Formula  Case  Theory  Remark  Average bond length for the stretching mode [Å]
α-cristobalite SiO2(101) with 4.9 single silanols per nm²  band of the antisymmetric C-H stretch of CH3 bonded to N (the lower in wavenumber of 2 such; 7 modes per cell) at the reacting site after the step Mg-O-H* + Hf(NMe2)4 → Mg-O-Hf(NMe2)3* + HNMe2 (earlier: MgCp2 binds at O-H and loses Cp as CpH, then H2O replaces the grafted group's Cp with OH, releasing CpH), 1.6 nm² cell  DFT (PBEsol)  the product may have lower forms  1.111